Computed values

Task: estimate the DFT-r2SCAN result for Al2AuBa in No. 166.
Answer: magnetic moment on the barium atom 0.14 Bohr magnetons, magnetic moment on the gold atom 0.05 Bohr magnetons and magnetic moment on the aluminum atom 0.07 Bohr magnetons

Q: What does DFT-r2SCAN give for Rh2PdZnO6 in No. 65?
A: The magnetic moment on the palladium atom is 0.06 Bohr magnetons and the magnetic moment on the rhodium atom is 0.38 Bohr magnetons.

Q: What does DFT-r2SCAN give for Ga3Ru2CoSc3 in No. 189?
A: The magnetic moment on the cobalt atom is 0.79 Bohr magnetons and the magnetic moment on the ruthenium atom is -0.06 Bohr magnetons.

Task: estimate the r2SCAN+U result for Rb3CeB2O6 in No. 164.
Answer: magnetic moment on the cerium atom 0.95 Bohr magnetons

Q: What does r2SCAN+rVV10 give for KTlPaBr6 in P-31c?
A: The magnetic moment on the protactinium atom is 0.97 Bohr magnetons.

Q: What does r2SCAN+U give for CoLi2P4O12 in No. 15?
A: The magnetic moment on the cobalt atom is 2.64 Bohr magnetons.

Task: estimate the DFT-r2SCAN result for Pt3Sr2O9 in No. 197.
Answer: magnetic moment on the platinum atom 0.25 Bohr magnetons

Q: What does r2SCAN+rVV10 give for Ta2MnSe5 in No. 63?
A: The magnetic moment on the manganese atom is 3.61 Bohr magnetons and the magnetic moment on the tantalum atom is -0.28 Bohr magnetons.

Q: What does DFT-r2SCAN give for ScFe4Ga in F-43m?
A: The magnetic moment on the scandium atom is -0.46 Bohr magnetons, the magnetic moment on the iron atom is 2.54 Bohr magnetons and the magnetic moment on the gallium atom is -0.13 Bohr magnetons.

Q: What does r2SCAN+U give for Mn2FeTi3(PO4)6 in R3?
A: The magnetic moment on the iron atom is 3.48 Bohr magnetons.

Task: estimate the r2SCAN+U+rVV10 result for VCrKCl6 in No. 163.
Answer: magnetic moment on the chromium atom 2.82 Bohr magnetons and magnetic moment on the vanadium atom 2.45 Bohr magnetons

Task: estimate the r2SCAN+U+rVV10 result for Cr3NaRb4Br12 in No. 229.
Answer: magnetic moment on the chromium atom 3.38 Bohr magnetons

Task: estimate the DFT-r2SCAN result for Ni15Fe4Mn in No. 123.
Answer: magnetic moment on the manganese atom 3.57 Bohr magnetons

Task: estimate the r2SCAN+U+rVV10 result for MnCdH2Cl8 in No. 12.
Answer: magnetic moment on the manganese atom 3.15 Bohr magnetons

Task: estimate the r2SCAN+rVV10 result for AmCsI3 in No. 63.
Answer: magnetic moment on the americium atom 6.71 Bohr magnetons

Task: estimate the DFT-r2SCAN result for Fe4WZr in No. 216.
Answer: magnetic moment on the zirconium atom -0.27 Bohr magnetons, magnetic moment on the tungsten atom 0.08 Bohr magnetons and magnetic moment on the iron atom 2.54 Bohr magnetons

Q: What does r2SCAN+U give for Li2MnCrF6 in P1?
A: The magnetic moment on the manganese atom is 4.23 Bohr magnetons and the magnetic moment on the chromium atom is -3.10 Bohr magnetons.

Task: estimate the DFT-r2SCAN result for PdAgK2F6 in No. 225.
Answer: magnetic moment on the silver atom -0.14 Bohr magnetons and magnetic moment on the palladium atom 0.85 Bohr magnetons

Q: What does DFT-r2SCAN give for CrGaPtO6 in No. 102?
A: The magnetic moment on the platinum atom is -0.18 Bohr magnetons and the magnetic moment on the chromium atom is 1.52 Bohr magnetons.

Task: estimate the DFT-r2SCAN result for AlTiFe2 in No. 123.
Answer: magnetic moment on the iron atom 2.08 Bohr magnetons, magnetic moment on the titanium atom -0.85 Bohr magnetons and magnetic moment on the aluminum atom -0.10 Bohr magnetons

Q: What does DFT-r2SCAN give for PaPuGe2O8 in I-4m2?
A: The magnetic moment on the protactinium atom is 0.15 Bohr magnetons and the magnetic moment on the plutonium atom is 4.29 Bohr magnetons.

Task: estimate the r2SCAN+U result for Ag4PuF10 in I4/m.
Answer: magnetic moment on the plutonium atom 3.56 Bohr magnetons

Task: estimate the DFT-r2SCAN result for MnCrV6 in No. 38.
Answer: magnetic moment on the chromium atom -1.42 Bohr magnetons and magnetic moment on the manganese atom -1.95 Bohr magnetons

Task: estimate the DFT-r2SCAN result for RhMn3Se6 in No. 146.
Answer: magnetic moment on the rhodium atom 0.11 Bohr magnetons

Task: estimate the r2SCAN+U result for TiNa2RbF6 in No. 58.
Answer: magnetic moment on the titanium atom 0.73 Bohr magnetons

Q: What does r2SCAN+rVV10 give for C22H28CoN2O10 in No. 2?
A: The magnetic moment on the nitrogen atom is 0.03 Bohr magnetons and the magnetic moment on the cobalt atom is 2.58 Bohr magnetons.

Task: estimate the DFT-r2SCAN result for FeNi12Zn3 in P4/mmm.
Answer: magnetic moment on the iron atom 3.14 Bohr magnetons

Q: What does r2SCAN+U give for VZnF5 in No. 14?
A: The magnetic moment on the vanadium atom is 1.51 Bohr magnetons.

Q: What does DFT-r2SCAN give for FeCo2Ni5 in Pbam?
A: The magnetic moment on the iron atom is 3.01 Bohr magnetons and the magnetic moment on the cobalt atom is 1.97 Bohr magnetons.

Q: What does DFT-r2SCAN give for AuPtFe2 in No. 123?
A: The magnetic moment on the iron atom is 3.23 Bohr magnetons, the magnetic moment on the platinum atom is 0.39 Bohr magnetons and the magnetic moment on the gold atom is 0.04 Bohr magnetons.

Q: What does DFT-r2SCAN give for Ni8FeY3 in No. 166?
A: The magnetic moment on the iron atom is 2.82 Bohr magnetons.

Task: estimate the r2SCAN+U result for Re2CoCsO8 in No. 12.
Answer: magnetic moment on the cobalt atom 1.93 Bohr magnetons